Computed values

Crystal & Symmetry & Functional & Formation energy from the elements [eV per atom] \\
\hline
AlKCs$_{2}$As$_{2}$ & Ibam, orthorhombic & r2SCAN+rVV10 & -0.70 \\
AlSr$_{2}$Si & Amm2, orthorhombic & r2SCAN meta-GGA & -0.42 \\
RuMnCuO$_{6}$ & P$\bar{3}$1c, trigonal & r2SCAN+U & -1.20 \\
V$_{2}$TlCs$_{3}$O$_{8}$ & P$\bar{3}$m1, trigonal & r2SCAN meta-GGA & -2.18 \\
Cu$_{2}$ScCaGe$_{2}$ & P$\bar{3}$m1, trigonal & r2SCAN meta-GGA & -0.61 \\
NbBS & P-3m1 & r2SCAN+rVV10 & -1.06 \\
Sc2NiCu3 & R-3m & r2SCAN meta-GGA & -0.28 \\
Au$_{2}$AgY$_{5}$ & I4/mcm, tetragonal & r2SCAN meta-GGA & -0.55 \\
Rb$_{2}$Se & Pnma, orthorhombic & r2SCAN+rVV10 & -1.26 \\
Cu$_{2}$Pd$_{5}$ & C2/c, monoclinic & r2SCAN meta-GGA & -0.04 \\
SnTiHfC & P$\bar{6}$m2, hexagonal & r2SCAN meta-GGA & -0.80 \\
Ba2LaAlTe5 & Cmc21 & r2SCAN+rVV10 & -1.63 \\
PtIr$_{2}$Rh$_{3}$ & P4/mmm, tetragonal & r2SCAN meta-GGA & -0.04 \\
Li2TeCl6 & P-31m & r2SCAN+rVV10 & -1.38 \\
Sc$_{8}$AsSe$_{3}$S$_{4}$ & R$\bar{3}$m, rhombohedral & r2SCAN meta-GGA & -1.95 \\
Sc$_{3}$Tl$_{2}$CsF$_{12}$ & R$\bar{3}$m, rhombohedral & r2SCAN meta-GGA & -3.62 \\
HgS$_{2}$O$_{7}$ & P2$_{1}$/c, monoclinic & r2SCAN meta-GGA & -1.15 \\
FrAtBr$_{2}$ & R$\bar{3}$m, rhombohedral & r2SCAN+rVV10 & -1.13 \\
Ti2NbMn3 & P4/mmm & r2SCAN meta-GGA & -0.08 \\
Ce$_{2}$SeS$_{2}$ & Immm, orthorhombic & r2SCAN+rVV10 & -2.26 \\
VPd$_{3}$Te$_{4}$ & R3m, rhombohedral & r2SCAN+rVV10 & -0.31 \\
Bi$_{6}$Au$_{3}$Pt & P2$_{1}$/c, monoclinic & r2SCAN+rVV10 & -0.03 \\
Pu$_{3}$NaK$_{2}$O$_{12}$ & R$\bar{3}$m, rhombohedral & r2SCAN+U & -2.26 \\
Pt$_{3}$Nb$_{12}$Ta & Pmmm, orthorhombic & r2SCAN meta-GGA & -0.36 \\
Ga$_{2}$CuIr$_{2}$FeHf$_{2}$ & P$\bar{4}$m2, tetragonal & r2SCAN meta-GGA & -0.57 \\
PuRb$_{3}$O$_{4}$ & P2/c, monoclinic & r2SCAN meta-GGA & -2.27 \\
Mn$_{4}$Mg$_{3}$S$_{8}$ & C2/m, monoclinic & r2SCAN meta-GGA & -1.24 \\
VW5Mo6 & Immm & r2SCAN meta-GGA & -0.05 \\
ScAgBaS$_{3}$ & P2$_{1}$/m, monoclinic & r2SCAN meta-GGA & -1.78 \\
Cu$_{3}$V$_{2}$Sb$_{4}$ & P6$_{3}$/mmc, hexagonal & r2SCAN meta-GGA & -0.09 \\
GaAgSc$_{2}$ & Fm$\bar{3}$m, cubic & r2SCAN meta-GGA & -0.49 \\
IrMoZr$_{2}$ & Fm$\bar{3}$m, cubic & r2SCAN meta-GGA & -0.55 \\